## gray antimony (Sb)
DFT-PBE results
wavenumber of the lowest-lying optical phonon at the Brillouin zone centre (negative if imaginary): 104.6 cm⁻¹